Calculated properties

A complex of a substitutional Ge dopant and a substitutional N dopant in c-Si (charge 0, C3v symmetry, local vibrational mode: the only one, 2-fold degenerate) was studied in PBEsol at r2SCAN's lattice, where its harmonic wavenumber for a supercell of 64 lattice sites with single-k-point sampling equals 634 1/cm.
Within PBEsol, the band of the umbrella of CH3 bonded to C (3 modes per cell) at the reacting site after the step N-H* + Hf(NEtMe)4 → N-Hf(NEtMe)3* + HNEtMe on α-cristobalite SiO₂(101) surface with 4.9 NH₂/nm² (in-plane cell area of 1.6 nm²) (remark: such values missed their lab check in r2SCAN+rVV10; one of several forms of this termination; the product may have lower forms) is found to have an intensity-weighted mean harmonic frequency of 1331 1/cm.
Within r2SCAN+rVV10, the band of the rock of CH3 bonded to N (mixed with the antisymmetric N-C stretch of CH3 bonded to N; the 3rd highest in wavenumber of 3 such; one mode per cell) at the reacting site after the step Ge-H* + SiMe3(NMe2) → Ge-NMe2* + SiHMe3 on Ge(100)-(2×1):H with one H bonded to each Ge of every dimer (in-plane cell area of 1.3 nm²) (remark: the product may have lower forms) is found to have a harmonic vibrational wavenumber ν̃ of 1068 1/cm and a harmonic frequency with H replaced by D of 829 1/cm.
A complex of a C dopant on an O site and a Nb dopant on a Zr site in monoclinic ZrO₂ (charge -1, at a 4-fold site of O, C1 symmetry, local vibrational mode: the only one, mainly a stretch of Nb-C) was studied in HSE06 at r2SCAN's lattice (remark: its lab check passed, but had no case like this), where its ω_harm equals 906 1/cm.